First-principles data

1. Cs2Bi2PaS6 (space group #12): r2SCAN+rVV10 m_e* (3° from [100]) 0.71 m₀, electron effective mass along the b axis 0.93 m₀, effective mass of electrons at an angle of 3° to the normal of the ab plane 14 m₀
2. Cs3RbCu2P2 (space group Pm): r2SCAN+rVV10 effective mass of electrons at an angle of 13° to the normal of the ab plane 0.35 m₀, electron effective mass along the b axis 0.37 m₀, m_e* (13° from [100]) 0.53 m₀
3. LiCdF3 (space group #182): r2SCAN conduction-band effective mass parallel to the ab plane 0.54 m₀, c-axis electron effective mass 0.59 m₀
4. Tl3Bi2PuS6 (space group C2/m): r2SCAN+rVV10 electron mass 6° off the [10−1] direction 0.19 m₀, electron effective mass along the b axis 0.59 m₀, electron mass 11° off the [101] direction 0.76 m₀